First-principles data

When the gas-phase dissociative ionization e⁻ + GaCl2(dmae) → GaCl2 + dmae⁺ (rearranged) + 2 e⁻ (dmae: 2-dimethylaminoethoxo) is calculated with B2GP-PLYP-D3(BJ)//ωB97X-D3(BJ) (remark: not checked against measurements), the thermochemical reaction threshold ΔE(0 K) is 9.74 eV.